Within r2SCAN+rVV10, the reaction O-H* + AlEt3 → O-AlEt2* + C2H6 (first ligand exchange) on OH-terminated α-Al2O3(0001) with a bridging-OH coverage of 15.3 per nm² (1.37 nm² cell) is found to have a net charge of the reacting Al atom from Bader analysis of the transition state of 2.43 e and a net charge of the reacting C atom from Bader analysis of the transition state of -0.63 e.